We ran DFT (PBE) on Al₂GaInN₄ (#156) and found that its conduction-band effective mass is 0.19 mₑ.

When Ba₃HfO₉Sn₂ (#123) ((001)-plane biaxial strain: -1%) is calculated with DFT (r2SCAN), the ε_⊥ (normal to the (001) plane) is 0.609 %.

We ran DFT (PBEsol) on Mg2In3As3 (P4mm) (remark: doubtful) and found that its near-Fermi-level density of states (DOS, window half-width ≈ 0.2 eV) is 0.368 states/eV per atom.

When O₇TaY₃ (#63) (under 16 GPa) is calculated with HSE06@PBE, the calculated bandgap is 5.36 eV.